Calculated properties

crystal & symmetry & system & method & calculated smallest direct gap [eV] \\
\hline
W$_2$K$_2$O$_7$ & P2$_1$/c & (0 1 0)-oriented surface, 13.7 Å film & HSE12s & 4.596 \\